NaCl-type NaBr was studied in r2SCAN+D4, where its bulk elastic modulus equals 23 GPa. In experiments on it, the bulk modulus is 19.9 GPa (rocksalt, 293 K).